DFT results

| crystal | symmetry | method | result |
|---|---|---|---|
| LaPtIn | #62 | DFT (r2SCAN) | nearest-neighbour bond length d(Pt–In) 2.83 Å; nearest-neighbour bond length d(La–Pt) 2.98 Å |
| Ta6PtSn | #200 | DFT (r2SCAN) | Ta–Ta nearest-neighbor distance 2.58 Å; nearest-neighbour bond length d(Ta–Pt) 2.91 Å; nearest-neighbour bond length d(Ta–Sn) 2.93 Å |